First-principles data

crystal  symmetry  functional  incompressibility [GPa]
RhBi3  Pnma  r2SCAN+rVV10  49
orthorhombic Y7Fe2Se2  #44  DFT (r2SCAN)  59
hexagonal YHfCoAs2  #186  DFT (r2SCAN)  121
triclinic C12H10Cl2N2O4Pd  #2  r2SCAN+rVV10  19
LaRu2GeP  I4mm  DFT (r2SCAN)  126
tetragonal Co4RhGa5  #123  DFT (r2SCAN)  191
hexagonal Ti4ZnC2Bi  #187  DFT (r2SCAN)  126
PdSnSe4  C2/m  r2SCAN+rVV10  44